Computed values

- HI adsorbed on the Ru(0001)(2×2)-O surface with O in hcp hollows at 1/4 ML, coverage 0.99 per nm², intact: rev-vdW-DF2 (remark: at best metastable, as a reacted form is lower in r2SCAN+rVV10) shortest bond from adsorbate I to surface Ru 2.73 Å